First-principles data

Task: estimate the DFT (PBEsol) result for ScPdAuZn in #216.
Answer: second-order elastic constant C44 50.85 GPa and Poisson's ratio νH in the Hill approximation 0.406

Task: estimate the PET-MAD-S 1.6 (machine-learned potential) result for TaRu2In in P4/mmm.
Answer: second-order elastic constant C44 87.90 GPa, Poisson's ratio νH in the Hill approximation 0.280, vL (polycrystal) 4.981 km s⁻¹, isotropic aggregate VS 2.756 km s⁻¹ and θD from the mean sound velocity 360.6 K

Q: What does DFT (PBEsol) give for YbHCl in P4/nmm?
A: The second-order elastic constant C44 is 42.17 GPa, the Poisson's ratio νH in the Hill approximation is 0.230, the vL (polycrystal) is 3.631 km s⁻¹, the isotropic aggregate VS is 2.150 km s⁻¹ and the θD from the mean sound velocity is 285.1 K.

Task: estimate the PET-OMat-S (machine-learned potential) result for CrRh8 in #139.
Answer: second-order elastic constant C44 183.8 GPa, Poisson's ratio νH in the Hill approximation 0.240, vL (polycrystal) 6.008 km s⁻¹, isotropic aggregate VS 3.513 km s⁻¹ and θD from the mean sound velocity 483.9 K

Task: estimate the PET-OMat-S (machine-learned potential) result for Fe2Co3Pd in P3m1.
Answer: second-order elastic constant C44 45.97 GPa and Poisson's ratio νH in the Hill approximation 0.273

Q: What does PET-OMat-S (machine-learned potential) give for Ca4PdAu2Ag in #166?
A: The second-order elastic constant C44 is 16.99 GPa, the Poisson's ratio νH in the Hill approximation is 0.328, the vL (polycrystal) is 3.277 km s⁻¹, the isotropic aggregate VS is 1.657 km s⁻¹ and the θD from the mean sound velocity is 191.4 K.

Task: estimate the PET-OMat-S (machine-learned potential) result for Nb2MoSi2 in P4/mbm.
Answer: second-order elastic constant C44 131.7 GPa, Poisson's ratio νH in the Hill approximation 0.265, vL (polycrystal) 6.953 km s⁻¹, isotropic aggregate VS 3.933 km s⁻¹ and θD from the mean sound velocity 521.7 K

Q: What does MACE-MPA-0+D3(BJ) (machine-learned potential) give for lithium peroxide in #187?
A: The second-order elastic constant C44 is 12.16 GPa and the Poisson's ratio νH in the Hill approximation is 0.279.

Q: What does PET-OMat-S (machine-learned potential) give for LaIrRhSnP in #129?
A: The second-order elastic constant C44 is 69.88 GPa, the Poisson's ratio νH in the Hill approximation is 0.315, the vL (polycrystal) is 4.622 km s⁻¹, the isotropic aggregate VS is 2.404 km s⁻¹ and the θD from the mean sound velocity is 299.7 K.

Q: What does PET-OMat-S (machine-learned potential) give for Rh3Ni in #139?
A: The second-order elastic constant C44 is 157.6 GPa, the Poisson's ratio νH in the Hill approximation is 0.280, the vL (polycrystal) is 5.883 km s⁻¹, the isotropic aggregate VS is 3.254 km s⁻¹ and the θD from the mean sound velocity is 455.3 K.

Q: What does MACE-MPA-0 (machine-learned potential) give for GaAlO3 in #161?
A: The second-order elastic constant C44 is 105.6 GPa, the Poisson's ratio νH in the Hill approximation is 0.275, the vL (polycrystal) is 8.520 km s⁻¹, the isotropic aggregate VS is 4.749 km s⁻¹ and the θD from the mean sound velocity is 748.3 K.

Task: estimate the PET-OMat-S (machine-learned potential) result for Mn4Fe4Co in #139.
Answer: second-order elastic constant C44 118.1 GPa, highest Γ-point phonon frequency of the simulation cell 276.4 1/cm, Poisson's ratio νH in the Hill approximation 0.293, vL (polycrystal) 5.825 km s⁻¹, isotropic aggregate VS 3.149 km s⁻¹ and θD from the mean sound velocity 467.0 K

Task: estimate the SevenNet-l3i5 (machine-learned potential) result for Co2Pd3 in #166.
Answer: second-order elastic constant C44 51.69 GPa, Poisson's ratio νH in the Hill approximation 0.330, vL (polycrystal) 4.762 km s⁻¹, isotropic aggregate VS 2.399 km s⁻¹ and θD from the mean sound velocity 333.9 K

Task: estimate the PET-OMat-S (machine-learned potential) result for MgTaGe in #129.
Answer: second-order elastic constant C44 50.41 GPa and Poisson's ratio νH in the Hill approximation 0.353

Task: estimate the HISS result for Rb3K2CuP2 in #166.
Answer: second-order elastic constant C44 5.17 GPa, Poisson's ratio νH in the Hill approximation 0.298, vL (polycrystal) 3.281 km s⁻¹, isotropic aggregate VS 1.759 km s⁻¹ and θD from the mean sound velocity 186.2 K

Q: What does MACE-MPA-0 (machine-learned potential) give for HfZrBi in I4mm?
A: The second-order elastic constant C44 is 67.12 GPa, the Poisson's ratio νH in the Hill approximation is 0.272, the vL (polycrystal) is 3.985 km s⁻¹, the isotropic aggregate VS is 2.229 km s⁻¹ and the θD from the mean sound velocity is 260.3 K.

Q: What does PET-MAD-S 1.6 (machine-learned potential) give for CaRuAsF in #129?
A: The second-order elastic constant C44 is 36.77 GPa, the Poisson's ratio νH in the Hill approximation is 0.278, the vL (polycrystal) is 4.960 km s⁻¹, the isotropic aggregate VS is 2.750 km s⁻¹ and the θD from the mean sound velocity is 356.7 K.

Task: estimate the PET-OMat-S (machine-learned potential) result for SrAu6Ge in R-3m.
Answer: second-order elastic constant C44 7.03 GPa and Poisson's ratio νH in the Hill approximation 0.411

Q: What does PET-MAD-S 1.6 (machine-learned potential) give for La3Au2Ag3 in #189?
A: The second-order elastic constant C44 is 23.54 GPa, the Poisson's ratio νH in the Hill approximation is 0.347, the vL (polycrystal) is 3.089 km s⁻¹, the isotropic aggregate VS is 1.493 km s⁻¹ and the θD from the mean sound velocity is 169.5 K.

Q: What does PET-OMat-S (machine-learned potential) give for MgYAu2 in #123?
A: The second-order elastic constant C44 is 28.46 GPa, the Poisson's ratio νH in the Hill approximation is 0.353, the vL (polycrystal) is 3.201 km s⁻¹, the isotropic aggregate VS is 1.526 km s⁻¹ and the θD from the mean sound velocity is 185.4 K.

Task: estimate the PET-OMat-S (machine-learned potential) result for RhCo in #156.
Answer: second-order elastic constant C44 77.65 GPa and Poisson's ratio νH in the Hill approximation 0.274

Task: estimate the EAM (force field) result for Mo4Ni3 in #191.
Answer: second-order elastic constant C44 57.76 GPa and Poisson's ratio νH in the Hill approximation 0.292

Task: estimate the rigid-ion Morse (force field) result for Mg4Zn3NiO8 in #156.
Answer: second-order elastic constant C44 40.82 GPa, highest Γ-point phonon frequency of the simulation cell 639.7 1/cm, Poisson's ratio νH in the Hill approximation 0.384, vL (polycrystal) 6.494 km s⁻¹, isotropic aggregate VS 2.815 km s⁻¹ and θD from the mean sound velocity 415.0 K

Q: What does SevenNet-l3i5 (machine-learned potential) give for PdNiAu6 in #139?
A: The second-order elastic constant C44 is 28.14 GPa, the Poisson's ratio νH in the Hill approximation is 0.432, the vL (polycrystal) is 3.079 km s⁻¹, the isotropic aggregate VS is 1.064 km s⁻¹ and the θD from the mean sound velocity is 140.8 K.